trigonal BaSn2TeSe2 in P-3m1 by r2SCAN+rVV10 -> energy of formation -0.99 eV/atom
tetragonal Zn2GaAs5 in I-42m, without spin polarization by r2SCAN -> density 5.27 g/cm³, cohesive energy 2.71 eV/atom, states at Fermi level 0.036 per eV per atom